Simulation summary

According to hybrid DFT (HSE06), the Ta-Y pair (Ta_{Hf}–Y_{Hf}) in orthorhombic HfO2 (Pca21, no. 29) (charge -1, spin 1/2, about C1 symmetry, nucleus: Hf with 7 O at 2.04 to 2.23 Å, 3.45 Å from the atom with the most spin) (remark: hardly checked against measurements for such a metal; the electron may be partly the host's own; the isotropic part lacks core polarization) has a hafnium-177 hyperfine interaction tensor eigenvalue closest to zero of 14.8 MHz, a ¹⁷⁷Hf principal hyperfine coupling constant (middle by magnitude) of 15.6 MHz and a largest-magnitude principal value of the ¹⁷⁷Hf hyperfine tensor of 16.0 MHz.